r2SCAN predicts that Sc<sub>6</sub>AuNa<sub>7</sub>O<sub>14</sub> in P-1 has an orientationally averaged coefficient of linear thermal expansion α<sub>L</sub> at 300 K from fully quasiharmonic r²SCAN calculations of 15.1 ppm/°C and a proportion of the positive part of the thermal expansion coefficient α at 300 K cancelled by phonons with Grüneisen parameter γ < 0, from the r2SCAN functional of 0.0 %.